DFT results

1. trivanadium heptaoxide (Pmmn, no. 59), at 300 kelvin: r²SCAN+U+rVV10 frequency below which phonons contribute 50% of κL 81 1/cm, frequency below which phonons contribute 90% of κL 330 1/cm
2. Li₂NaSb (Fm-3m, no. 225), at 300 kelvin: r2SCAN frequency below which phonons contribute 50% of κL 71 1/cm, frequency below which phonons contribute 90% of κL 109 1/cm
3. TiSrSi₃O₉ (P-6c2, no. 188), at 300 kelvin: r2SCAN frequency below which phonons contribute 50% of κL 77 1/cm, frequency below which phonons contribute 90% of κL 356 1/cm
4. Mn₂CaSr₃O₈ (P4mm, no. 99), at 300 kelvin: r²SCAN+U frequency below which phonons contribute 50% of κL 78 1/cm, frequency below which phonons contribute 90% of κL 391 1/cm